{"compound": "CaTiSiGeO7", "space_group": "P1", "method": "vdW-DF2", "theoretical band gap [eV]": 3.14}
{"compound": "C4H12Br4CuN2", "space_group": "C2/c", "system": "at 3 GPa", "method": "HISS", "theoretical band gap [eV]": 2.58}
{"compound": "2H-NiO3Sr", "system": "+1.5% uniaxial strain along [1-100]", "method": "MS1", "theoretical band gap [eV]": 2.03}
{"compound": "monoclinic C6H14Cl4CoSb2", "space_group": "P21/c, No. 14", "method": "B1WC", "theoretical band gap [eV]": 3.77}
{"compound": "triclinic C11H15CuCl2N2O2", "space_group": "P1, No. 1", "system": "at 4 GPa", "method": "DD-PBE0", "theoretical band gap [eV]": 2.15}
{"compound": "orthorhombic Cl3IO8Rb4", "space_group": "Imm2, No. 44", "system": "-1% uniaxial strain along [010]", "method": "r2SCAN", "theoretical band gap [eV]": 1.92}
{"compound": "trigonal O2Zr", "space_group": "P3121, No. 152", "method": "AM05+U", "theoretical band gap [eV]": 4.85, "observed": "O2Zr (phase not stated): band gap = 5.8 eV"}
{"compound": "Ta2ReS3Se3", "space_group": "Cm", "method": "SOGGA", "theoretical band gap [eV]": 0.00}